First-principles data

Compound  System  Method  Remark  C_Q (e²qQ/h) of ¹¹⁵In [MHz]
low-density non-crystalline InGaZnO4 (mass density 5.53 g/cm³)  In atom (bonded to 6 O at 2.09 to 2.41 Å), defect-free quenched configuration #2  r²SCAN with semicore states  such values missed their lab check, which had only other elements; a learned potential made the glass  63